DFT results

Within GGA-PBEsol, ordered Sn0.5Si0.5O2 in No. 7 (uniaxially strained by +2% along [010]) is found to have an effective mass of electrons of 0.59 m_0. Within AM05, the beryllium zinc sulfide BeZnS2 in No. 160 (ε_biax = +3% in the (0001) plane, all other strains zero) is found to have an effective mass of electrons of 0.39 m_0. the zirconium tin sulfide ZrSn3S8 in No. 166 (ε = +1.6% along [0001], all other strain components zero) was studied in GGA-PBE, where its effective mass of electrons equals 0.49 m_0. Within GGA-PBEsol, the potassium aluminum hafnium oxide KAlHf2O6 in No. 38 is found to have an effective mass of electrons of 0.57 m_0. Within GGA-PBEsol, the lanthanum yttrium oxide La4Y2O9 in No. 12 (under biaxial strain of -1.5% in the (100) plane) is found to have an effective mass of electrons of 1.19 m_0. Within r²SCAN, the lead tungsten oxide Pb2WO5 in No. 12 is found to have an effective mass of electrons of 1.01 m_0. the gallium aluminum oxide GaAlO3 in No. 161 (under biaxial strain of +1.6% in the (0001) plane) was studied in GLLB-SC, where its effective mass of electrons equals 0.36 m_0. GeSi2N4 in No. 160 (at 4 GPa) was studied in r²SCAN, where its effective mass of electrons equals 0.36 m_0. Within GGA-PBEsol, Ti2Si3C5 in No. 156 is found to have an effective mass of electrons of 0.70 m_0. Within GGA-PBE, alpha-NaS (ε_biax = +2% in the (0001) plane, all other strains zero) is found to have an effective mass of electrons of 0.39 m_0. Within GGA-PBE, the scandium indium yttrium nitride ScInYN3 in No. 164 (under biaxial strain of -0.75% in the (0001) plane) is found to have an effective mass of electrons of 0.34 m_0. the lithium tantalum niobium oxide Li2TaNbO6 in No. 148 (under biaxial strain of +1% in the (0001) plane) was studied in mBJ, where its effective mass of electrons equals 0.79 m_0. Within rev-vdW-DF2, WMo3Se3Te5 in P3m1 (remark: doubtful) is found to have an effective mass of electrons of 0.47 m_0. Within DFT-LDA, ordered In0.6Al0.4P in No. 160 (under biaxial strain of +2.4% in the (0001) plane) is found to have an effective mass of electrons of 0.08 m_0. MgCaSi2O6 diopside (under biaxial strain of -1% in the (001) plane) was studied in r²SCAN, where its effective mass of electrons equals 0.45 m_0. Si2GeO6 in No. 5 (under biaxial strain of +3.6% in the (001) plane) was studied in GLLB-SC, where its effective mass of electrons equals 0.60 m_0. Within mBJ, the aluminum nitride AlN in No. 194 (at 1.5 GPa) is found to have an effective mass of electrons of 0.35 m_0. ordered Hf0.5Ti0.5O2 in No. 119 (under biaxial strain of +2.4% in the (001) plane) was studied in GGA-PBEsol, where its effective mass of electrons equals 0.72 m_0. Ba2SnTiO6 in P4/mmm (-0.5% biaxial strain in the (110) plane) was studied in GGA-PBEsol (remark: doubtful), where its effective mass of electrons equals 0.65 m_0. ordered CdS0.6Se0.4 in No. 160 was studied in r²SCAN, where its effective mass of electrons equals 0.13 m_0. Within r²SCAN, the tantalum oxide Ta2O5 in No. 65 (under biaxial strain of -0.5% in the (100) plane) (remark: doubtful) is found to have an effective mass of electrons of 0.42 m_0. Within GGA-PBEsol, the silver copper oxide AgCu3O2 in No. 166 (remark: doubtful) is found to have an effective mass of electrons of 0.80 m_0. Within GGA-PBE, BiF3 in Pm-3m is found to have an effective mass of electrons of 0.45 m_0. the calcium zinc oxide CaZn3O4 in No. 25 was studied in r²SCAN, where its effective mass of electrons equals 0.27 m_0. Within DFT-LDA, macedonite (TiPbO3) (remark: doubtful) is found to have an effective mass of electrons of 0.76 m_0. ordered Sn0.0625Ge0.0625Si0.875 in No. 111 was studied in GGA-PBE, where its effective mass of electrons equals 0.27 m_0. the barium zirconium lead oxide Ba2ZrPbO6 in No. 225 (under biaxial strain of +0.75% in the (111) plane) was studied in r2SCAN+rVV10, where its effective mass of electrons equals 0.37 m_0. Within LAK, HgBaGeSe4 in No. 40 (shear strain of +1.8% between the [001] and [010] directions) is found to have an effective mass of electrons of 0.47 m_0. ordered Si0.5Ge2.5N4 in No. 6 was studied in r²SCAN, where its effective mass of electrons equals 0.29 m_0. the lithium silver indium sulfide LiAgIn2S4 in No. 82 was studied in r2SCAN+D3(BJ), where its effective mass of electrons equals 0.23 m_0. Within rSCAN, the yttrium chloride YCl3 in No. 176 (at 3 GPa) is found to have an effective mass of electrons of 1.00 m_0. the lead cadmium selenide PbCdSe2 in No. 160 was studied in DFT-LDA, where its effective mass of electrons equals 0.45 m_0.